First-principles data

rev-vdW-DF2 predicts that the band of the rock of CH2 bonded to two C (mixed with the skeletal bend at Ir bonded to four C and two O; Ir-C stretch of CH bonded to two C and Ir; the 5th highest in wavenumber of 5 such; one mode per cell) at the reacting site after the step O-H* + Ir(EtCp)(cod) → O-Ir(cod)* + EtCpH (cod = 1,5-cyclooctadiene) on α-cristobalite SiO2(101) with a single-silanol density of 4.9 nm⁻² (1.6 nm² surface cell) (remark: not checked against measurements; the product may have lower forms; less sure, as it couples to atoms that were held) has an absolute IR intensity A per cell (E-field perpendicular to the surface) of 0.5 km/mol.